a-SiO2 (4.1 OH/nm²), band of the rock of CH3 bonded to C (mixed with the N-C stretch of CH2 bonded to C and N; C-C stretch of CH3 bonded to C; the 3rd highest in wavenumber of 4 such; one mode per cell) at the reacting site after the step O-H* + Hf(NEtMe)4 → O-Hf(NEtMe)3* + HNEtMe, 1.5 nm² surface cell / r2SCAN+rVV10 (remark: one small patch, and a learned potential made the glass; the product may have lower forms) / contrib. of named motion to band: 25 %